First-principles data

1. Ag3SnF7 (Cm): LDA formation energy from the elements -1.92 eV per atom
2. NbPtAg₄ (F4̄3m): HSE06 formation energy from the elements 0.39 eV per atom
3. ordered Mg₀.₇₅Zn₀.₂₅O (Pm3̄m), at 10 gigapascals: PBEsol (remark: without LO-TO splitting) maximum zone-center phonon frequency (no LO-TO splitting) 557 cm-1
4. ordered Cs₀.₅Rb₀.₅MgSb (P4mm): vdW-DF3-opt1 V/N 34.0 Å^3/atom